the reaction TiF4* + AlCl2* → AlCl2F* + TiF3* on Al-terminated γ-TiAl(110); rev-vdW-DF2; d(Ti–F) at the transition state for the bond being cleaved: 2.64 Å; F-Al bond length in the transition state (forming bond): 2.02 Å; magnitude of the TS imaginary frequency with the slab atoms held fixed: 86 1/cm; net adsorbate charge at the transition state from Bader analysis: -2.68 e; change in forward activation energy on including zero-point energy: -0.02 eV